amorphous InGaZnO4 cooled from the melt at 270 K/ps, In atom (bonded to 5 O at 2.03 to 2.27 Å), no defects, quench #6 by LAK on r²SCAN geometries (remark: such values missed their lab check, which had only other elements; a learned potential made the glass) => ¹¹⁵In nuclear quadrupole coupling constant (C_Q) -236 MHz